ZrSiO4 (I41/amd), Al on Si's site, charge +1, spin 1, about C2 symmetry, nucleus: O with 1 Si at 1.63 Å and 2 Zr at 2.13 to 2.32 Å, 2.79 Å from the atom with the most spin, mean of 2 alike by r²SCAN on HSE06 geometries (remark: a lower, rearranged state exists) -> CQ(¹⁷O) 2.71 MHz, spin density integrated over the atom's Voronoi cell 0.050 electrons
monoclinic HfO2 (P21/c), interstitial Rh, charge 0, spin 1/2, about C1 symmetry, nucleus: O with 3 Hf at 2.10 to 2.14 Å and 1 Rh at 2.22 Å, 2.22 Å from the atom with the most spin by DD-PBE0 on HSE06 geometries (remark: this charge is never the stable one; the sign means little, as η is near 1) -> CQ(¹⁷O) 2.48 MHz
zircon-type HfSiO4, iron-on-hafnium substitution (Fe(Hf)), charge -2, spin 2, about D2d symmetry, nucleus: O with 1 Si at 1.60 Å and 1 Hf at 2.03 Å, 2.39 Å from the atom with the most spin, mean of 4 alike by r²SCAN on HSE06 geometries -> CQ(¹⁷O) -3.14 MHz, spin density integrated over the atom's Voronoi cell 0.031 electrons
baddeleyite (ZrO2), silicon-oxygen pair (Si(Zr)–O(i)), charge +1, spin 1/2, about C1 symmetry, nucleus: O with 3 Zr at 2.05 to 2.12 Å, 2.54 Å from the atom with the most spin by r²SCAN on HSE06 geometries -> CQ(¹⁷O) 2.21 MHz, spin density integrated over the atom's Voronoi cell 0.022 electrons
alpha-Al2O3 (R-3c), Ge on Al's site next to Mg on Al's site, charge +1, spin 1/2, about C1 symmetry, nucleus: O with 4 Al at 1.87 to 2.03 Å, 2.56 Å from the atom with the most spin by r²SCAN on HSE06 geometries (remark: HSE06, which gave the structure, may spread the hole too far; the sign means little, as η is near 1) -> CQ(¹⁷O) -0.97 MHz
α-quartz SiO2 (P3221, no. 154), nitrogen-sodium pair (N(O)–Na(i)), charge -1, spin 1/2, about C1 symmetry, nucleus: O with 2 Si at 1.59 to 1.71 Å, 1.71 Å from the atom with the most spin by r²SCAN on HSE06 geometries (remark: this charge is never the stable one) -> CQ(¹⁷O) -4.29 MHz, spin density integrated over the atom's Voronoi cell 0.138 electrons
HfZrO4 (Pc, no. 7), aluminum-carbon pair (Al(Zr)–C(O)), polar orthorhombic phase, Hf and Zr in alternate (001) planes, charge 0, spin 1/2, on the O site with 1 Hf and 2 Zr at a mean 2.11 Å, about C1 symmetry, nucleus: O with 1 Zr at 2.03 Å and 2 Hf at 2.04 to 2.12 Å, 3.07 Å from the atom with the most spin by PBEsol on HSE06 geometries (remark: the sign means little, as η is near 1) -> CQ(¹⁷O) -0.70 MHz
rutile GeO2 (P42/mnm, no. 136), nickel-on-germanium substitution (Ni(Ge)), charge -1, spin 1/2, about D2h symmetry, nucleus: O with 2 Ge at 1.85 to 1.88 Å and 1 Ni at 1.88 Å, 1.88 Å from the atom with the most spin, mean of 4 alike by r²SCAN on HSE06 geometries -> CQ(¹⁷O) 8.89 MHz, spin density integrated over the atom's Voronoi cell -0.015 electrons